DFT (PBEsol) predicts that MgPt6Sn in P4/mmm has a D(E) averaged from about 0.2 eV below to about 0.2 eV above EF of 0.680 states/eV per atom, an arithmetic mean of the Voigt and Reuss shear moduli of 84.00 GPa, an isotropic Young's modulus in the Voigt–Reuss–Hill (VRH) scheme of 223.8 GPa, a C11 of 306.6 GPa, a C12 of 181.0 GPa and a C13 of 181.8 GPa.

HSE06 hybrid DFT predicts that intermetallic Ag2Cu3Zn in P4/mmm, No. 123 has a frequency of the lowest Γ-point optical mode (negative values denote imaginary frequencies) of 76.41 cm⁻¹.

r²SCAN+SOC gives intermetallic Pd2In3 in P-3m1, No. 164 (-1.2% strain applied along the [0001] axis) an average volume per atom of 20 Å3/atom.

r2SCAN meta-GGA gives MgZn3STe3 in Pmm2, No. 25 a highest Gamma-point phonon wavenumber of the calculated cell of 326.1 cm⁻¹ and a ΔE_mix vs. Pmm2 Mg4STe3 and Pmm2 Zn4STe3 of -19.22 meV/atom.

PET-OMat-S+D3(BJ) (machine-learned potential) gives Ti4Ni4In2BiSb in I-4 an average volume per atom of 17 Å3/atom.

DD-RSH-CAM+SOC gives SbNTe in P2_1/c, No. 14 a computed E_gap of 1.1 eV.

Hartree-Fock predicts that PbSn3Te2Se2 in Cmmm, No. 65 (remark: doubtful: it includes the strain energy of another functional's geometry) has a ΔE_mix vs. Cmmm PbSn3Te4 and Cmmm PbSn3Se4 of 43.52 meV/atom.

DFT (PBEsol) predicts that TaRuCoZn in F-43m (remark: doubtful) has an electron-phonon coupling constant λ of 0.050 and an electronic mean free path at T = 300 K of 38.27 nm.

RPA@r²SCAN predicts that CdGaAsS in R3m, No. 160 has a heat of formation of -0.6 eV per atom.

TM gives TiSe3 (titanium selenide) in P2_1/m, No. 11 ([010], [100] shear strain component = +3.6%) a computed E_gap of 0.0 eV.

mBEEF predicts that MoSi2-type Au2Al ((110)-plane biaxial strain: +2%) has a D(E) averaged from about 0.2 eV below to about 0.2 eV above EF of 0.222 states/eV per atom, an average vF of 12.14 10⁵ m/s and a mean in-plane stress (negative in compression) of 3.314 GPa.

r2SCAN meta-GGA gives Ca4As2BrI in R-3m, No. 166 an average volume per atom of 30 Å3/atom.